* trigonal Te (101̄0) on a rhombohedral AlF₃ (112̄0) substrate: r2SCAN+rVV10 with HSE06 band edges valence offset (film less substrate) 9.12 eV, conduction offset (film less substrate) -1.22 eV
* chalcopyrite-type ZnSnSb₂ (110) on a cubic CdTe (110) substrate: r2SCAN+rVV10 (remark: not checked against measurements) valence offset (film less substrate) 0.76 eV, conduction offset (film less substrate) -0.11 eV
* cubic AgSbF₆ (100) on a cubic FeSi (100) substrate: r2SCAN+rVV10 with HSE06 band edges valence offset (film less substrate) -2.50 eV, conduction offset (film less substrate) -0.62 eV
* tetragonal Pb₂ZrTiO₆ (110) [perovskite (100)] on a tetragonal Ga₂AsP (100) [zincblende (110)] substrate: r2SCAN+rVV10 with HSE06 band edges valence offset (film less substrate) -2.29 eV